When a C atom (in C2H6InO3; bonded to 3 H and In) of the adsorbed product of the step O-InMe2* + O3 → O-InMe(CH2-OOOH)* (earlier: InMe3 binds at O-H and loses Me as CH4) on hydroxylated (111)-oriented slab of bixbyite In$_{2}$O$_{3}$ with 3.4 bridged OH groups per nm² (coverage 0.56 per nm²) is calculated with PBEsol ΔSCF on r2SCAN+rVV10 geometries (remark: not checked against measurements; the product may have lower forms), the core-level C 1s binding-energy shift (relative to C bonded to 3 H and In in gaseous InMe3) is -0.59 eV.